Formula  System  Functional  Remark  Magnetic moment per dopant [μB]  Magnetic moment on C [μB]  Magnetic moment on C's neighbors [μB]
C-doped InAlP₂ (P-4m2, 6.25% of In sites substituted, 6.8×10²⁰ cm⁻³)  long-range-ordered alloy, q = 0 dopant with periodic images, r2SCAN lattice of the undoped host, site point group m, no SOC  r²SCAN  not checked against measurements; another form is close in energy, and other methods may prefer it  1  0.36  0.04